Computed values

CaO3(BrO3) [Cc] by r2SCAN meta-GGA (remark: the magnetic order is undecided) → net magnetic moment μ 0.00 μ_B/atom